DFT results

crystal & space group & case & method & remark & surface energy [J/m²] \\
\hline
(111) TiRh$_3$ surface & Pm$\bar{3}$m & 6.6 Å film & r²SCAN+SOC & - & 2.39 \\
(001) Ca$_3$FeN$_3$ surface & Cmcm & 5.0 Å film & MS1 & doubtful: it includes the strain energy of another functional's geometry & 0.82 \\
CoGe2 & C2/m & (100) surface, 7.2 Å film & PBEsol & - & 1.25 \\
PdAuBi6 & R-3 & (11-20) surface, 3.5 Å film & r²SCAN & - & 0.43 \\
(100) ScTaCo$_2$Bi$_2$ surface & Pmn2$_1$ & 4.3 Å film & HISS+SOC & doubtful: it includes the strain energy of another functional's geometry & 1.51 \\
(11$\bar{2}$0) Ru$_5$Co$_2$ surface & R$\bar{3}$m & 6.6 Å film & PBEsol & - & 3.01 \\
In2GaAl2Sb5 & I-4m2 & (100) surface, 4.5 Å film & PBEsol & - & 0.46 \\
(001) LaRhSi$_2$ surface & Cmcm & 6.3 Å film & HSE12s+SOC & doubtful: it includes the strain energy of another functional's geometry & 1.34 \\
(100) BaCo$_2$Ge$_2$ surface & I4/mmm & 5.9 Å film & r²SCAN & doubtful: it includes the strain energy of another functional's geometry & 1.19 \\
(311) Cu3Au-type Pt$_3$In surface & - & 7.2 Å film & PBEsol & - & 1.89 \\
CuTa2O6 & Imm2 & (100) surface, 5.7 Å film & HSE06 & - & 0.69 \\
RhNi3Si2 & Pmc21 & (010) surface, 6.9 Å film & SevenNet-l3i5 (machine-learned potential) & - & 1.85 \\
(100) NaAg$_4$Cl$_5$ surface & I4/mmm & 5.8 Å film & r²SCAN & doubtful: the cells may differ in a second way, such as a distortion that only some of them made, so their differences needn't come from the stated change & 0.42 \\
(100) MgYSc surface & P4/nmm & 6.7 Å film & SevenNet-l3i5 (machine-learned potential) & - & 0.74 \\
(11$\bar{2}$0) ordered InP$_{0.25}$Sb$_{0.75}$ surface & R3m & 9.0 Å film & PBEsol & - & 0.42 \\
(101) NaTlO$_2$ surface & I4$_1$/amd & 8.5 Å film & PBEsol & - & 0.52 \\
(100) Zr$_2$Co$_2$Au surface & P4/mbm & 3.4 Å film & HSE03 & doubtful: it includes the strain energy of another functional's geometry & 1.27 \\
(11$\bar{2}$0) AgCu$_3$ surface & R$\bar{3}$m & 4.0 Å film & EAM (force field) & - & 1.26 \\
HfAs & Cmcm & (001) surface, 10.9 Å film & PET-MAD-S 1.6 (machine-learned potential) & - & 2.02 \\
(11$\bar{2}$0) Ga$_2$BP$_3$ surface & P3m1 & 3.6 Å film & PBEsol & - & 0.57 \\
(110) LaZnSi surface & I4$_1$md & 7.5 Å film & PET-MAD-S 1.6 (machine-learned potential) & - & 1.15 \\
Bi5Se8 & F-43m & (001) surface, 11.9 Å film & PET-OMat-S (machine-learned potential) & - & 0.12 \\
(001) Pb$_2$HgS$_3$ surface & C2/m & 12.0 Å film & HSE06 & - & 0.11 \\
Zr2Cu & I4/mmm & (110) surface, 6.8 Å film & PET-MAD-S 1.6 (machine-learned potential) & - & 1.89 \\
(101) ordered CoGa$_{0.8}$Al$_{0.2}$ surface & P4/mmm & 8.3 Å film & MACE-MPA-0 (machine-learned potential) & - & 2.24 \\
(110) In$_2$PBi surface & I$\bar{4}$2d & 8.9 Å film & PBEsol & - & 0.45 \\
(110) ScIrCoSn surface & F$\bar{4}$3m & 4.4 Å film & r²SCAN & - & 1.51 \\
(010) Ti$_3$Ru surface & Immm & 13.3 Å film & r²SCAN+SOC & doubtful: it includes the strain energy of another functional's geometry & 2.22 \\
(10$\bar{1}$0) Zn$_3$SeTe$_2$ surface & P6$_3$mc & 10.9 Å film & HSE06 & - & 0.23 \\
(10$\bar{1}$0) barium zirconium oxide surface & R$\bar{3}$c & 5.1 Å film & rigid-ion Morse (force field) & doubtful & 1.97 \\
(11$\bar{2}$0) LaPtPdIn surface & R3m & 4.6 Å film & rev-vdW-DF2 & doubtful: it includes the strain energy of another functional's geometry & 1.16 \\
(100) Pd$_8$AgZn$_2$ surface & C2/m & 13.1 Å film & PBEsol & - & 1.81 \\